According to RPBE//r2SCAN+rVV10, the reaction H(surface) + 1/2 Cl2(g) → Cl(surface) + 1/2 H2(g) on mixed H/Cl-terminated Si(100)-(2×1), made from the one-H-per-dimer-atom surface by replacing 3.4 H per nm² with Cl (in-plane supercell area: 1.18 nm2) (remark: r2SCAN+rVV10 missed its lab check on metals) has a mean reaction energy between zero coverage and this coverage of -1.53 eV.

At the r2SCAN+rVV10 level, the reaction Cl(g) → Cl(surface) on Cl-adsorbed Cu(100) (θ = 7.9 Cl/nm², initially adsorbate-free surface) (in-plane supercell area: 1.01 nm2) (remark: this method missed its lab check) shows a mean reaction energy between zero coverage and this coverage of -3.73 eV.

According to RPBE//r2SCAN+rVV10, the reaction H(g) → H(surface) on initially bare Al(100), after adsorbing 9.4 H per nm² (1.27 nm² cell) (remark: r2SCAN+rVV10 missed its lab check) has a mean reaction energy between zero coverage and this coverage of -2.15 eV.

According to rev-vdW-DF2//r2SCAN+rVV10, the reaction O(surface) + Br2(g) → 2 Br(surface) + 1/2 O2(g) on Br-substituted m-HfO2(-111), initially bare, with 0.8 O per nm² removed and 2 Br added for each (in-plane supercell area: 1.31 nm2) (remark: not checked against measurements) has a mean reaction energy between zero coverage and this coverage of -0.57 eV.